Compound, Symmetry, System, Theory, Mean density of states in a window of roughly ±0.4 eV centred on EF [states/eV per atom]
ordered HfS₁.₂₅Te₀.₇₅, Pm, "ε_[100] = -0.8%, uniaxial", SCAN, 0.123